{"formula": "tetragonal ruthenium tetraboride", "sg": "No. 137", "xc": "the RPA on formation and cohesion (on r2SCAN's orbitals)", "energy of formation from the elements within the RPA [eV atom⁻¹]": 0.01, "E_coh (RPA) [eV atom⁻¹]": 5.78}
{"formula": "hexagonal Hf₃SiC₂", "sg": "No. 194", "xc": "the RPA on formation and cohesion (on r2SCAN's orbitals)", "energy of formation from the elements within the RPA [eV atom⁻¹]": -0.92, "E_coh (RPA) [eV atom⁻¹]": 7.20}